Calculated properties

conversion of aqueous [Ru(CH₃N₅)(OH)(H₂O)₄]²⁺ to [Ru(CH₃N₅)₂(OH)₂(H₂O)₂]⁺ by uptake of CH₂N₅⁻ and loss of H₂O, ligand, in any protonation state: 5-aminotetrazolate by r2SCAN-D4/SMD//B3LYP-D4 with 12 explicit outer waters (remark: the same calculation in ωB97M-V/SMD missed its lab check; the method's mean absolute error on like measurements is 1.9 log units) => log K for binding at 25 °C 8.8
COS(ads) on surface-fluorinated α-phase Al₂O₃(0001) with 15.3 bridging F per 100 Å², molecularly adsorbed at 0.73 per nm² by r2SCAN+rVV10 => sum of the net atomic Bader charges over the adsorbate 0.01 e, vacuum level shift ΔE_vac due to adsorption -0.04 eV
a-SiO₂ with a surface OH coverage of 4.1 per nm², trimethylindium adsorbed, supercell area of 1.45 nm² by ωB97M-V//r2SCAN+rVV10 (remark: not checked against measurements; one patch of a glass that a learned potential made; the slab has a lower form) => adsorption energy of the intact molecule, negative when bound -0.85 eV
(212) twin boundary in rutile SnO2 by DFT (PBEsol) (remark: not checked against measurements) => interfacial work of separation 2.32 J/m2
amorphous oxide of In and Ga in the atomic ratio 1:1, Ga atom (bonded to 4 O; 2.21 Å from the defect) at interstitial H (charge -1; as H on metal; nearest metals Ga at 1.7 Å, Ga at 2.2 Å, In at 2.3 Å, In at 2.9 Å and Ga at 3.1 Å) by r2SCAN meta-GGA (remark: such values missed their lab check; a learned potential made the glass; usually not the lowest form at this charge; includes a lasting rearrangement of the glass) => ⁷¹Ga QCC (C_Q) 24.6 MHz, quadrupolar asymmetry 0.48
reaction Ti(N(CH3)2)4* + H* → Ti(N(CH3)2)3* + HN(CH3)2* on Si-terminated C54-TiSi2(111) by r2SCAN+rVV10//rev-vdW-DF2 (remark: the same calculation in rev-vdW-DF2 missed its lab check; a lower path, on which other bonds change too, may exist; the barrier may be far too high, as the path may not begin at the reactant's lowest pose; only an estimate, as no saddle converged) => ETS − EIS, with the reactants adsorbed separately as the initial state 1.40 eV
interstitial H near the interface of fully strained Si₀.₅Ge₀.₅ on Si(001), interface 1, 8.1 Å into the Si₀.₅Ge₀.₅, charge-dependent bonding: 1 Ge + 1 Si (q = +1), 1 Si (q = -1) by HSE06 hybrid DFT (remark: one site in one model; this method missed its lab check) => effective U for charge state 0 -0.60 eV
the reaction CH3Cl* → CH3* + Cl* on Al-terminated RuAl(100) by harmonic transition-state theory on r2SCAN+rVV10//rev-vdW-DF2 (remark: the same calculation in rev-vdW-DF2 missed its lab check on barriers) => base-10 logarithm of the forward reaction rate constant in s⁻¹ at 200 °C 10.0, base-10 logarithm of the forward reaction rate constant in s⁻¹ at 300 °C 10.6, base-10 logarithm of the forward reaction rate constant in s⁻¹ at 400 °C 11.0, log₁₀(k_−1/s⁻¹), reverse step, per site with θ = 1 for each reacting adsorbate, T = 300 °C -9.4, log10 of the probability of reaction per surface impingement from the gas at 300 °C -0.8
a-SiCN:H with 21 at.% H (modeled as Si₄₆N₃₂C₂₆H₂₈), reaction Si-H + HF → Si-F + H2 of one molecule with one Si-H bond, mean of representative bonds, n = 3 by r2SCAN+rVV10 (remark: barely checked against measurements; the glass is a bond-switching model; this glass's gap and easiest reactions may be those of defects; probably about 0.2 eV too low, to judge by coupled cluster on molecules) => ETS (vs. free gas + empty glass) 1.04 eV, energy barrier relative to the most stable pre-reaction complex at the bond 1.75 eV
the gas-phase dissociative electron attachment e⁻ + ZnCl2(SMe2) → ZnCl(SMe2)⁻ (as loosely held pieces) + Cl by ωB97M-V//ωB97X-D3(BJ) (remark: not checked against measurements) => thermodynamic threshold energy at 0 K 2.68 eV
missing oxygen atom in amorphous In-Ga oxide with an In-to-Ga atomic ratio of 2:1, site mean by HISS + transition-state theory with r2SCAN prefactors (remark: a learned potential made the glass; not checked against measurements) => log10 of the vacancy hop rate (s⁻¹), lowest-barrier hop, charge state +2, 100 °C 4.6, log10 of the vacancy hop rate (s⁻¹), lowest-barrier hop, charge state +2, 250 °C 7.0, log10 of the vacancy hop rate (s⁻¹), lowest-barrier hop, charge state +2, 400 °C 8.2
1.56 at.% Si-substituted Ge (Fd-3m, impurity density 6.8×10²⁰ cm⁻³), periodically doped with neutral impurities, r2SCAN cell parameters from before doping, excluding SOC, CB edge read at the L point by HSE06 on r2SCAN geometries (remark: not checked against measurements) => shift of the lowest split CBM level upon doping -0.011 eV, spectral weight of the lowest CBM-derived level 77 %, doping-induced energy shift of the second level from the bottom of the split CB edge manifold 0.048 eV, spectral weight of the second-lowest level of the split conduction band edge 23 %
amorphous In-Ga-Zn oxide (In:Ga:Zn = 1:3:6), O vacancy holding one H (charge 0; as H on metal; the missing O was bonded to 1 Ga and 3 Zn; nearest metals Zn at 1.5 Å, Ga at 2.1 Å, Zn at 2.6 Å, Zn at 3.1 Å and Ga at 3.2 Å) by r2SCAN meta-GGA (remark: not checked against measurements; a learned potential made the glass; this form is never the stable one in HSE06) => square root of the second central moment of the full EPR spectrum due to In, Ga and H hyperfine interactions 63.1 mT, overall ESR hyperfine broadening from In, Ga and H nuclei (standard deviation σ, single dominant nucleus excluded) 40.5 mT, spin-density participation ratio normalised to a cell of about 150 atoms 0.054
BCl₃ on clean GaN(101̄0), molecularly adsorbed at 1.01 per nm² by r2SCAN+rVV10 (remark: at best metastable, as a reacted form is lower in r2SCAN+rVV10) => substrate deformation energy E_def,sub 0.02 eV, adsorbate preparation energy 0.03 eV, interaction energy of the strained adsorbate and surface in the distortion/interaction analysis -0.70 eV, Ec^nl contribution to E_ads -0.34 eV, adsorption-induced change in zero-point energy 0.01 eV, top harmonic vibrational wavenumber of the adsorbate 970 cm⁻¹
gaseous AuCl(C2H4)⁺, doublet, cation of: chloro(ethylene)gold by ωB97X-D3(BJ) => stockholder (Hirshfeld) charge on Au 0.49 e, stockholder (Hirshfeld) charge on Cl 0.21 e, Hirshfeld charge on the C2H4 ligand 0.30 e, Hirshfeld spin density on Au 0.22, Hirshfeld spin density on Cl 0.78, Hirshfeld spin population on the ethylene ligand 0.01
HCO adsorbed on Ru(0001) in the presence of 1.3 preadsorbed ethylbenzene molecules per nm², 1.59 nm² cell, PhEt: ethylbenzene by rev-vdW-DF2 (remark: an adsorbed state may be short-lived) => Bader net charge Q_ads -0.51 e, adsorption-induced work function shift Δφ -0.01 eV, top harmonic vibrational frequency of the adsorbed species 2827 cm⁻¹
elementary step MoO₂F₂* + * → MoO₂F* + F* on Mo(110) by r2SCAN+rVV10//rev-vdW-DF2 (remark: this method puts whole depositions too far uphill) => ΔEr (each adsorbed species calculated separately) -0.36 eV
2H-tungsten disulfide in P6₃/mmc, hexagonal, B at an interstitial site by r2SCAN+rVV10 (remark: this charge state isn't settled) => net atomic charge of B from Bader analysis, defect charge state -2 0.20 e
h-BN in P63/mmc, Al on B's site, at the measured lattice, charge 0, atom: N with 2 B at 1.41 Å and 1 Al at 1.75 Å, 1.7 Å from the defect by r2SCAN ΔSCF (remark: such values missed their lab check) => N 1s binding energy shift with respect to the pristine bulk -1.28 eV, initial-state component of the nitrogen 1s XPS chemical shift, referenced to the defect-free host -1.27 eV, ΔEB(N 1s) due to final-state effects (vs. the pristine host) -0.01 eV
3C-silicon carbide, C vacancy, 3C polytype, charge +1, spin 1/2, about Cs symmetry, nucleus: Si with 4 C at 1.88 to 1.89 Å, 5.44 Å from the atom with the most spin, mean of 4 alike by r2SCAN on HSE06 geometries (remark: the isotropic part lacks core polarization) => ²⁹Si a_iso -10.8 MHz, anisotropic part b of the silicon-29 hyperfine interaction (where A∥ = a + 2b) -1.29 MHz
Al-doped Si₃Ge (P-4m2, 1.04% of Si sites substituted, 3.8×10²⁰ cm⁻³), ordered alloy, periodic array of neutral dopants, site beside 2 Si and 2 Ge, at the undoped r2SCAN lattice, site symmetry mm2, no spin-orbit coupling by LAK on r2SCAN geometries (remark: not checked against measurements; another form is close in energy, and other methods may prefer it) => energy of the conduction valley at 0.33 of the way from Γ to Z relative to the band edge (undoped host) 0.156 eV, change on doping in the energy of the conduction valley at 0.33 of the way from Γ to Z relative to the band edge 0.002 eV
isolated neutral Al–Si diatomic system, state: lowest found, ratio: interaction energy / unscreened nuclear repulsion energy by scalar-relativistic r2SCAN (remark: not checked against measurements) => screening function at an interatomic distance of 0.4 Å 0.135, screening function at an interatomic distance of 0.45 Å 0.117, screening function at an interatomic distance of 0.5 Å 0.101, screening function at an interatomic distance of 0.6 Å 0.0685, screening function at an interatomic distance of 0.7 Å 0.0471, screening function at an interatomic distance of 0.8 Å 0.0335
HfO₂ in the monoclinic P21/c phase with cation-site fractions of 6.25% La and 6.25% Al and a compensating O-site vacancy fraction of 3.12%, fully relaxed, single Hf₂₈La₂Al₂O₆₂ SQS by r2SCAN+rVV10 (remark: not checked against measurements) => arithmetic mean of the Voigt and Reuss bulk moduli 169 GPa, GH 79 GPa
isolated Rh adatom on Rh(111) with in-surface Bi at a concentration of 1/4 ML by RPBE (remark: the same calculation in r2SCAN+rVV10 missed its lab check on metal adatoms; the added element's arrangement is assumed) => adsorption energy relative to the free atom (negative = bound) -3.456 eV